DFT results

Crystal & System & Theory & Remark & Result \\
\hline
reaction Ni(Me-amd)2* → Ni(CH3NC(CH3)NCH2)(Me-amd)* + H* on Ni/Si-terminated NiSi(111) precovered with 2.6 N(CH3)2 per nm² & 1.54 nm² cell, Me-amd: N,N'-dimethylacetamidinate & harmonic transition-state theory on optB88-vdW//rev-vdW-DF2 & the same calculation in rev-vdW-DF2 missed its lab check on clean surfaces' barriers; the surface itself rearranges; a bond is so stretched that an adsorbate may be little more than its pieces; the layer rearranges into a higher form than its reference, and a lower one may exist; only an estimate, as no saddle converged; may be too fast, as any rise to the separated fragments isn't counted & log10 of the forward rate constant in s⁻¹ at 200 °C 0.4; log10 of the forward rate constant in s⁻¹ at 300 °C 2.6; log10 of the forward rate constant in s⁻¹ at 400 °C 4.2 \\
the reaction Ir(CH2CHCH2)3* + O* → Ir(CH2CHCH2)2(CH2CHCH)* + OH* on Ir(211) precovered with 7.7 O per nm² & 1.82 nm² cell & harmonic transition-state theory on r2SCAN+rVV10//rev-vdW-DF2 & the same calculation in rev-vdW-DF2 missed its lab check on clean surfaces' barriers; a lower path, on which other bonds change too, may exist; may be too fast, as any rise to the separated fragments isn't counted & log10 of the forward rate constant in site⁻¹ s⁻¹ at 200 °C and unit coverages 5.5; log10 of the forward rate constant in site⁻¹ s⁻¹ at 300 °C and unit coverages 6.4; log10 of the forward rate constant in site⁻¹ s⁻¹ at 400 °C and unit coverages 7.1 \\